Simulation summary

clean (0001) facet of Ru, reaction Ru(EtCp)(dmpd) → C14H19Ru* + H* (by C-H scission; Ru(EtCp)(dmpd) = (2,4-dimethylpentadienyl)(ethylcyclopentadienyl)ruthenium) at a full inhibitor layer of acetylacetone (enol) (bound by Hacac → C5H7O2* + ½ H2; 2.5 per nm²), 1.57 nm² cell, gas at 10 Pa | transition-state theory on optB88-vdW//r2SCAN+rVV10 (remark: not checked against measurements; assumes that the H is carried off; the inhibitors move aside, over an unknown barrier; with estimated vibrations) | base-10 logarithm of the per-site net rate in s⁻¹ at 150 °C, assuming no competing reactions: -5.5 | base-10 logarithm of the per-site net rate in s⁻¹ at 250 °C, assuming no competing reactions: -4.7 | base-10 logarithm of the per-site net rate in s⁻¹ at 350 °C, assuming no competing reactions: -4.0
native oxide of tungsten, modeled as amorphous WO₃ with 4.1 OH per nm², reaction O-H* + MoO2Cl2 → O-MoO2Cl* + HCl, 1.46 nm² cell, gas at 10 Pa | transition-state theory on HSE06-D3(BJ)//r2SCAN+rVV10 (remark: r2SCAN+rVV10 missed its lab check on sticking probabilities; a lower path may exist; one patch of a glass that a learned potential made; other bonds change too) | base-10 logarithm of the per-site net rate in s⁻¹ at 150 °C, assuming no competing reactions: 3.0 | base-10 logarithm of the per-site net rate in s⁻¹ at 250 °C, assuming no competing reactions: 2.3 | base-10 logarithm of the per-site net rate in s⁻¹ at 350 °C, assuming no competing reactions: 1.8 | base-10 logarithm of the per-site net rate in s⁻¹ at 450 °C, assuming no competing reactions: 1.4